LiPt (space group No. 187) was studied in DFT (PBEsol), where its ρab (phonon-limited, 300 K) equals 3.248 uOhm cm, its c-axis ρe-ph at room temperature equals 11.83 uOhm cm, its electron-phonon coupling constant λ equals 0.188 and its electronic mean free path at room temperature equals 25.16 nm.

wurtzite AlN was studied in mBJ, where its mh* (harmonic average over directions) equals 0.748 m_0.